Simulation summary

* Ta-ended Ta₂AlC(0001)–Al₃Sc(111) interface: r²SCAN+rVV10 interfacial work of separation 3.99 J m⁻², adhesion work (no more than twice the surface energy of the metal) 3.00 J m⁻², contact angle θ 0 degrees, interfacial separation 2.36 Å
* rhombohedral RbYS₂(0001) on top of tetragonal PbClF(001): r²SCAN+rVV10 interfacial work of separation 0.184 J m⁻², minimum distance across the interface d_min 3.45 Å, interfacial dipole -1.94 eV